Zr3RhPtAuZn3 (P-6) by r²SCAN => dNN(Au–Zn) 2.62 Å, dNN(Pt–Zn) 2.67 Å, dNN(Rh–Zn) 2.67 Å, dNN(Zr–Rh) 2.76 Å
PdAg14Au (Amm2) by r²SCAN => distance between nearest silver atoms 2.88 Å, dNN(Ag–Au) 2.88 Å, dNN(Pd–Ag) 2.88 Å
CaZnGa4 (Cmcm) by r²SCAN => dNN(Zn–Ga) 2.57 Å, distance between nearest gallium atoms 2.60 Å, dNN(Ca–Ga) 3.01 Å
Rb2KTlBr6 (P21/c) by r2SCAN+rVV10 => dNN(Tl–Br) 2.74 Å, dNN(K–Br) 3.14 Å, dNN(Rb–Br) 3.40 Å
Ti2VFe5B2 (P4/mbm) by r²SCAN => dNN(Fe–B) 2.04 Å, dNN(V–Fe) 2.39 Å, dNN(Ti–B) 2.45 Å
Li5Mn2Fe3O10 (P-1) by r2SCAN+U => dNN(Mn–O) 1.85 Å, dNN(Fe–O) 1.94 Å, dNN(Li–O) 1.95 Å
(NH4)2PtI6 (Fm-3m) by r2SCAN+rVV10 => dNN(N–H) 1.03 Å, dNN(Pt–I) 2.68 Å
NaCu2U2S6 (P-1) by r²SCAN => dNN(Cu–S) 2.27 Å, dNN(U–S) 2.64 Å, dNN(Na–S) 2.78 Å
Ti3Se (P42/n) by r²SCAN => dNN(Ti–Se) 2.53 Å
AgRhF4 (Cmmm) by r²SCAN => dNN(Rh–F) 1.97 Å, dNN(Ag–F) 2.35 Å
CaMgPd2Ge2 (P-3m1) by r²SCAN => dNN(Pd–Ge) 2.52 Å, dNN(Mg–Pd) 2.77 Å, dNN(Ca–Ge) 3.18 Å
C15H5BBr2Cl4F2N2O (P-1) by r2SCAN+rVV10 => dNN(C–H) 1.08 Å, dNN(C–N) 1.34 Å, dNN(C–O) 1.35 Å, dNN(B–F) 1.38 Å, distance between nearest carbon atoms 1.38 Å, dNN(C–Cl) 1.68 Å